Q: What does r²SCAN-D4//PBE0-D3(BJ) give for the gas-phase reaction Ru(C2Me2)(CO)4 → Ru(C2Me2)(CO)3 + CO (C2Me2: 2-butyne) (remark: this method missed its lab check)?
A: The BDE at 298 K is 94.5 kJ mol⁻¹.

Task: estimate the ωB97M(2)//PBE0-D3(BJ) result for the gas-phase reaction SeH(NiPr2) → SeH + NiPr2 (remark: not checked against measurements).
Answer: BDE at 298 K 199.0 kJ mol⁻¹

Q: What does ωB97M(2)//PBE0-D3(BJ) give for the gas-phase reaction La(NHMe)3 → La(NHMe)2 + NHMe (remark: not checked against measurements)?
A: The BDE at 298 K is 352.2 kJ mol⁻¹.

Q: What does ωB97M(2)//PBE0-D3(BJ) give for the gas-phase reaction ZnF2 → ZnF + F?
A: The BDE at 298 K is 497.4 kJ mol⁻¹.

Q: What does PBE0-D3(BJ) give for the gas-phase reaction Zr(OMe)4(py) → Zr(OMe)4 + pyridine (py: pyridine) (remark: not checked against measurements)?
A: The BDE at 298 K is 57.5 kJ mol⁻¹ and the reaction entropy at a temperature of 298 K and a pressure of 1 bar is 162 J/(mol K).

Task: estimate the ωB97M(2)//PBE0-D3(BJ) result for the gas-phase reaction MoFCl5 → MoCl5 + F.
Answer: BDE at 298 K 274.4 kJ mol⁻¹

Task: estimate the CCSD(T)//PBE0-D3(BJ) result for the gas-phase reaction PdMe2(tmeda) → PdMe2 + tmeda (tmeda: tetramethylethylenediamine) (remark: not checked against measurements).
Answer: BDE at 298 K 194.6 kJ mol⁻¹

Task: estimate the CCSD(T)//PBE0-D3(BJ) result for the gas-phase reaction SbMe2Ph → SbMe2 + Ph (remark: not checked against measurements).
Answer: BDE at 298 K 294.1 kJ mol⁻¹

Q: What does ωB97M-V//PBE0-D3(BJ) give for the gas-phase reaction TeH(nPr) → TeH + nPr (remark: spin-orbit coupling is treated only roughly)?
A: The BDE at 298 K is 210.0 kJ mol⁻¹, the Gibbs free energy of reaction at 298 K and 1 bar is 163 kJ mol⁻¹, the Gibbs free energy of reaction at 500 K and 1 bar is 131 kJ mol⁻¹ and the Gibbs free energy of reaction at 700 K and 1 bar is 99 kJ mol⁻¹.

Q: What does ωB97M-V//PBE0-D3(BJ) give for the gas-phase reaction PbI3 → PbI2 + I?
A: The BDE at 298 K is 46.3 kJ mol⁻¹, the Gibbs free energy of reaction at 298 K and 1 bar is 10 kJ mol⁻¹, the Gibbs free energy of reaction at 500 K and 1 bar is -16 kJ mol⁻¹ and the Gibbs free energy of reaction at 700 K and 1 bar is -43 kJ mol⁻¹.

Task: estimate the PBE0-D3(BJ) result for the gas-phase reaction SiCl3(NCO) → SiCl3 + NCO (remark: not checked against measurements).
Answer: BDE at 298 K 479.7 kJ mol⁻¹ and reaction entropy at a temperature of 298 K and a pressure of 1 bar 159 J/(mol K)

Task: estimate the ωB97M-V//PBE0-D3(BJ) in PySCF result for the gas-phase reaction SnH2(PMe3) → SnH2 + PMe3 (remark: not checked against measurements).
Answer: BDE at 298 K 109.9 kJ mol⁻¹

Task: estimate the r²SCAN-D4//PBE0-D3(BJ) result for the gas-phase reaction Ti(NH2)2(NMe2)2 → Ti(NH2)2(NMe2) + NMe2 (remark: not checked against measurements).
Answer: BDE at 298 K 313.3 kJ mol⁻¹

Task: estimate the ωB97M-V//PBE0-D3(BJ) result for the gas-phase reaction SnMe3(NSi2H6) → SnMe3 + NSi2H6 (NSi2H6: disilylamido) (remark: not checked against measurements).
Answer: BDE at 298 K 367.8 kJ mol⁻¹, Gibbs free energy of reaction at 298 K and 1 bar 312 kJ mol⁻¹, Gibbs free energy of reaction at 500 K and 1 bar 273 kJ mol⁻¹ and Gibbs free energy of reaction at 700 K and 1 bar 236 kJ mol⁻¹

Q: What does PBE0-D3(BJ) give for the gas-phase reaction TiEtCl3 → TiEtCl2 + Cl?
A: The BDE at 298 K is 405.9 kJ mol⁻¹ and the reaction entropy at a temperature of 298 K and a pressure of 1 bar is 139 J/(mol K).

Q: What does r²SCAN-D4//PBE0-D3(BJ) give for the gas-phase reaction PtF4 → PtF3 + F (remark: not checked against measurements; spin-orbit coupling is treated only roughly)?
A: The BDE at 298 K is 337.5 kJ mol⁻¹.

Task: estimate the ωB97M-V//PBE0-D3(BJ) result for the gas-phase reaction Y(MeCp)3 → Y(MeCp)2 + MeCp (remark: not checked against measurements).
Answer: BDE at 298 K 397.6 kJ mol⁻¹, Gibbs free energy of reaction at 298 K and 1 bar 334 kJ mol⁻¹, Gibbs free energy of reaction at 500 K and 1 bar 290 kJ mol⁻¹ and Gibbs free energy of reaction at 700 K and 1 bar 245 kJ mol⁻¹

Q: What does CCSD(T)//PBE0-D3(BJ) give for the gas-phase reaction Ir(acac)(cod) → Ir(acac) + cod (acac: acetylacetonato, cod: 1,5-cyclooctadiene) (remark: not checked against measurements)?
A: The BDE at 298 K is 496.0 kJ mol⁻¹.

Q: What does ωB97M-V//PBE0-D3(BJ) give for the gas-phase reaction Sn(NEt2)2 → Sn(NEt2) + NEt2 (remark: not checked against measurements)?
A: The BDE at 298 K is 240.1 kJ mol⁻¹, the Gibbs free energy of reaction at 298 K and 1 bar is 181 kJ mol⁻¹, the Gibbs free energy of reaction at 500 K and 1 bar is 140 kJ mol⁻¹ and the Gibbs free energy of reaction at 700 K and 1 bar is 99 kJ mol⁻¹.

Task: estimate the ωB97M(2)//PBE0-D3(BJ) result for the gas-phase reaction Ti(NMe2)3(O2CH) → Ti(NMe2)3 + O2CH (remark: not checked against measurements).
Answer: BDE at 298 K 502.6 kJ mol⁻¹

Task: estimate the CCSD(T)//PBE0-D3(BJ) result for the gas-phase reaction BMeCl2 → BMeCl + Cl (remark: not checked against measurements).
Answer: BDE at 298 K 501.8 kJ mol⁻¹

Q: What does r²SCAN-D4//PBE0-D3(BJ) give for the gas-phase reaction NCl2 → NCl + Cl (remark: not checked against measurements)?
A: The BDE at 298 K is 195.7 kJ mol⁻¹.

Q: What does ωB97M-V//PBE0-D3(BJ) give for the gas-phase reaction IrCp(C4H6) → IrCp + butadiene (C4H6: butadiene) (remark: not checked against measurements)?
A: The BDE at 298 K is 450.8 kJ mol⁻¹, the Gibbs free energy of reaction at 298 K and 1 bar is 388 kJ mol⁻¹, the Gibbs free energy of reaction at 500 K and 1 bar is 344 kJ mol⁻¹ and the Gibbs free energy of reaction at 700 K and 1 bar is 302 kJ mol⁻¹.

Q: What does ωB97M-V//PBE0-D3(BJ) give for the gas-phase reaction SiH2(C2H4) → SiH2 + C2H4 (remark: not checked against measurements)?
A: The BDE at 298 K is 191.2 kJ mol⁻¹, the Gibbs free energy of reaction at 298 K and 1 bar is 143 kJ mol⁻¹, the Gibbs free energy of reaction at 500 K and 1 bar is 111 kJ mol⁻¹ and the Gibbs free energy of reaction at 700 K and 1 bar is 80 kJ mol⁻¹.